DFT-r2SCAN predicts that tetragonal Ba2Ag4In3Ga [P-4m2, No. 115] (-0.5% [110] uniaxial strain) has a volume of 26 Å³ per atom.

DFT-r2SCAN predicts that Mn2NiMoO6 [R3] (at 4 GPa) (remark: doubtful) has a density of states N(E) averaged over approximately EF ± 0.2 eV of 0.411 states/eV per atom and a largest on-site spin moment of 4.212 μ_B.

rMS-RPBEl gives trigonal TlCdCrBr6 [P312, No. 149] (remark: doubtful: it includes the strain energy of another functional's geometry) a formation energy of -0.8 eV per atom.

DFT-PBEsol gives monoclinic WAlO4 [C2/m, No. 12] (+2.4% biaxial strain parallel to (001), zero out-of-plane strain) (remark: doubtful) a hole conductivity effective mass (directional harmonic mean) of 5.790 mₑ.

LDA+U predicts that orthorhombic Lu2O2Cl5 [Cmmm, No. 65] (at the lattice parameters of U2O2Cl5) has a density of states N(E) averaged over approximately EF ± 0.2 eV of 1.799 states/eV per atom.

DFT-r2SCAN gives rhombohedral ScBiS3 [R3c, No. 161] (+2% biaxial strain parallel to (0001), zero out-of-plane strain) a theoretical minimum direct energy gap of 2.013 eV.

TM predicts that Cr2Te2ClI [Pmm2] (on the lattice of Cr2Se2ClI) has a total magnetic moment per atom of 1.0 μ_B/atom.

HISS predicts that tetragonal Ta5WMn4 [P4/mmm, No. 123] (under 12 GPa pressure) has a volume of 14 Å³ per atom.

r2SCAN+D3(BJ) predicts that triclinic C10H6S2 [P-1, No. 2] (under 2 GPa pressure) has an a-axis lattice constant of 5.559 Å, a cell length b of 7.128 Å, a lattice parameter c of 9.276 Å, a density of 1.766 g/cm3, an average distance from each atom to its closest neighbor of 1.219 Å and a d_min(H–first shell) of 1.075 Å.

DFT-r2SCAN predicts that AgHg2GaTe4 [I-42m] (-1.5% biaxial strain in the (001) plane) has an energy difference ΔE with respect to the unstrained lattice of 2.025 meV per atom and a ⟨σ∥⟩ (tension positive) of -0.659 GPa.

optB88-vdW predicts that cubic ZrPdAuPb [F-43m, No. 216] has a lowest optical phonon frequency at Γ (imaginary shown as negative) of 88.51 cm⁻¹.

DFT-r2SCAN predicts that NiAgB2Br8 [P-3m1] (remark: doubtful: the average over energy may be far from the value at the Fermi level itself, and can even change the other way) has a density of states N(E) averaged over approximately EF ± 0.4 eV of 0.234 states/eV per atom.

PBEsol+DMFT gives tetragonal Ca2Ti2As2OCl2 [I4/mmm, No. 139] (under biaxial strain of -1.5% in the (001) plane) a theoretical bandgap energy of 0.0 eV.

SevenNet-l3i5 (machine-learned potential) gives cubic V2Pt6B [Fm-3m, No. 225] an elastic stiffness constant C11 of 332.1 GPa, an elastic stiffness constant C12 of 192.9 GPa and an elastic stiffness constant C44 of -71.25 GPa.

DFT-r2SCAN predicts that cubic CsPo [Fm-3m, No. 225] has a density of 4.650 g/cm3, an average distance from each atom to its closest neighbor of 3.937 Å, an a-axis lattice constant of 7.875 Å and a min. NN distance for Cs of 3.937 Å.

DFT-PBEsol gives Pd6Au5Cd [P2/m] a volume of 16 Å³ per atom.